At the r2SCAN+rVV10 level, CuPd(110) on top of WO3(−101) shows an interfacial separation of 1.68 Å. According to r2SCAN+rVV10, NiAl(110) on Y2Si2O7(111) (thortveitite structure) has an interfacial separation of 1.51 Å. At the r2SCAN+rVV10 level, Cu(001) on LiTaO3(11−20) (lithium niobate structure) shows an interfacial separation of 1.67 Å. According to r2SCAN+rVV10, Ni(001) on top of LaOCl(001) has an interfacial separation of 2.04 Å.